MoB3 (R-3m), keeping the CrB3 lattice | PBEsol | DOS within ~0.2 eV of E_F 0.204 states/eV per atom
Sc6UO12 (R-3) | N12 (remark: doubtful: it includes the strain energy of another functional's geometry) | ΔE_f -3.40 eV/atom
Pt5AgSe (P4/mmm) | SevenNet-0 (machine-learned potential) | V/N 16.8 Å³ per atom
VCu3 (Fm-3m) | HSE06 | calculated VBM–CBM gap 0.00 eV
ZrCr3Al2C2 (P3m1) | PET-OMat-S (machine-learned potential) (remark: without LO-TO splitting) | top zone-centre optical mode 634 cm⁻¹
LiCuAg2Cl4 (Fmm2) | PBEsol | lattice parameter a 7.764 Å | cell parameter along the b axis 7.765 Å | lattice parameter c 11.76 Å | density 4.012 g/cc | mean nearest-neighbour (NN) spacing 2.367 Å
NbPd (P4/mmm) | HSE06 | calculated VBM–CBM gap 0.00 eV
ScNi2Cd (Fm-3m), on the lattice of ScPd2Cd | r2SCAN | magnetization M 0.17 Bohr magnetons per atom